Simulation summary

| formula | symmetry | system | method | mean lattice thermal conductivity at 334 K by the Boltzmann equation in r2SCAN, with one element's mass changed [W/(m K)] | lattice thermal conductivity in its best direction at 334 K by the Boltzmann equation in r2SCAN, with one element's mass changed [W/(m K)] | lattice thermal conductivity in its worst direction at 334 K by the Boltzmann equation in r2SCAN, with one element's mass changed [W/(m K)] | ratio of the best direction's lattice thermal conductivity to the worst's at 334 K by the Boltzmann equation in r2SCAN, with one element's mass changed | mean lattice thermal conductivity with one isotope of each element at 334 K by the Boltzmann equation in r2SCAN, with one element's mass changed [W/(m K)] | mean width of the phonons, as a share of their frequency, at 334 K by the Boltzmann equation in r2SCAN, with one element's mass changed [%] |
|---|---|---|---|---|---|---|---|---|---|
| YMoB₄ | Pbam, orthorhombic | temperature: 334, mass of: Mo, mass: 52.0 | Boltzmann equation in r2SCAN, with Mo's mass set to 52 | 31.35 | 35.27 | 28.25 | 1.25 | 33.11 | 0.40 |